First-principles data

DFT (LDA) run on NiAu [Pm-3m] finished: ΔE_f = 0.09 eV/atom
AM05 run on antiperovskite PbSr3O, ε_biax = +1% in the (110) plane finished: strain energy per atom = 1.752 meV atom⁻¹, mean biaxial stress (tension positive) = 1.039 GPa